Calculated properties

Within DFT-r2SCAN, the (210) L21 TiMnCo$_{2}$ surface is found to have a surface energy per unit area of 2.71 J m⁻².
Within DFT-r2SCAN, WCo6Ge in Fm-3m is found to have a mean atomic volume of 11.4 Å3/atom.